Hf4Zr3N (space group P6322); r2SCAN; ΔH_f: -0.52 eV atom⁻¹